Calculated properties

With HSE06, we obtain for VLiSeS (P6_3mc) a theoretical smallest direct gap of 1.56 eV.